DFT results

compound & system & method & remark & O 1s binding energy shift in the initial-state approximation, relative to the O mean in the pristine film [eV] \\
\hline
amorphous In-Ga oxide (In:Ga = 3:1) & O atom (neighbours In at 2.13 Å (which has 6 O), In at 2.16 Å (6 O), In at 2.16 Å (6 O), In at 2.18 Å (6 O)), defect-free, quenched sample 1 & DFT-r2SCAN & not checked against measurements; a learned potential made the glass & 0.28 \\